First-principles data

CuSi2 (space group Fm-3m, cubic) by SCAN → formation energy per atom 0.3 eV atom⁻¹
Nb2TiZrN2 (space group Pm, monoclinic) by PET-OMat-S (machine-learned potential) → Voigt–Reuss–Hill shear modulus 86.10 GPa, Young's modulus (Voigt–Reuss–Hill average) 225.6 GPa, Hill-averaged Poisson ratio 0.310, aggregate compressional wave velocity V_P 6.681 km/s, transverse elastic wave velocity in the polycrystal 3.507 km/s, Debye temperature from elastic wave velocities 485.1 K